First-principles data

formula; space group; method; remark; Pugh's ratio B/G; longitudinal speed of sound [km/s]; sound velocity vT (shear mode) [km/s]; average sound velocity [km/s]; Debye temperature θD [K]; glass limit of κ_lat [W/mK]
GaRuSc; No. 74; DFT (r2SCAN); metallic, and in good metals electrons carry most of the heat; 2.40; 5.60; 2.90; 3.24; 380; 0.98
YSc2ZrO; P4/mmm; DFT (r2SCAN); metallic, and in good metals electrons carry most of the heat; 1.74; 5.38; 3.07; 3.41; 374; 0.87
PdSm2BaO5; No. 127; DFT (r2SCAN); -; 2.17; 5.35; 2.86; 3.20; 390; 1.0
Ga4InAu3La2; No. 115; DFT (r2SCAN); metallic, and in good metals electrons carry most of the heat; 2.36; 3.86; 2.01; 2.25; 241; 0.57
C5H11Cl2N3; No. 4; r2SCAN+rVV10; -; 2.42; 4.15; 2.15; 2.40; 335; 1.0
MgFeIrO6; P-31c; r2SCAN+U; metallic, and in good metals electrons carry most of the heat; 1.91; 6.59; 3.66; 4.07; 557; 1.6
Ti6GaC4; Cmcm; DFT (r2SCAN); metallic, and in good metals electrons carry most of the heat; 1.39; 8.70; 5.27; 5.82; 758; 2.0
Ni3Sr; No. 166; DFT (r2SCAN); metallic, and in good metals electrons carry most of the heat; 2.15; 4.54; 2.43; 2.72; 308; 0.76
InCuNi4; No. 216; DFT (r2SCAN); metallic, and in good metals electrons carry most of the heat; 2.87; 5.18; 2.52; 2.84; 365; 1.1
MgCa2; No. 123; DFT (r2SCAN); metallic, and in good metals electrons carry most of the heat; 1.61; 5.03; 2.93; 3.25; 295; 0.56
GaBi2O5; No. 15; DFT (r2SCAN); metallic, and in good metals electrons carry most of the heat; 2.53; 4.19; 2.13; 2.39; 285; 0.76
benzene (C6H6); No. 61; r2SCAN+rVV10; -; 2.09; 3.68; 1.99; 2.22; 315; 0.97
ScHfPd2Al4; Amm2; DFT (r2SCAN); metallic, and in good metals electrons carry most of the heat; 1.80; 5.79; 3.27; 3.64; 422; 1.0
Co4GdB4; No. 137; DFT (r2SCAN); metallic, and in good metals electrons carry most of the heat; 2.08; 6.84; 3.70; 4.13; 577; 1.7